First-principles data

When an O atom (neighbours Ga at 1.83 Å (which has 4 O), Ga at 1.92 Å (3 O), In at 2.18 Å (6 O); 3.03 Å from the defect) at an O vacancy holding one H (charge -1; as H on metal; the missing O was bonded to 2 Ga and 1 Zn; nearest metals Ga at 1.6 Å, Zn at 1.6 Å, Ga at 1.9 Å, Zn at 3.6 Å and Ga at 3.8 Å) in amorphous InGaZnO4 is calculated with LAK ΔSCF on r2SCAN geometries (remark: not checked against measurements; a learned potential made the glass; metals trap two of the electrons, and in HSE06 such forms are almost never as stable as charge +1; includes a lasting rearrangement of the glass; without the cell's charged background, about 0.2 eV higher per unit of positive charge), the O 1s BE shift vs. mean O BE of the defect-free film is -0.12 eV.